Calculated properties

- orthorhombic Ag2Nb(S2)(P2S6) (Pnma, no. 62): r²SCAN+D4 formation energy -0.5 eV/atom
- tetragonal Cu2CoSnS4 (I-42m, no. 121): r²SCAN+rVV10, corrected for spin-orbit coupling formation energy -0.5 eV/atom
- Ni3P (I-4): r²SCAN0 formation energy -0.4 eV/atom [measured: formation enthalpy = -220 kJ/mol]
- monoclinic Na2Ti3O7 (P2_1/m, no. 11): revPBE formation energy -2.6 eV/atom [measured: formation enthalpy = -3489.5 kJ/mol (298 K)]